DFT results

Bi3SbTe2 (C2/c); HSE06; density of states N(E) averaged over approximately EF ± 0.4 eV: 0.534 states/eV per atom
hexagonal La2O2S(11-20) surface, film 4.0 angstroms in thickness; LDA; E_vac − E_VBM: 4.76 eV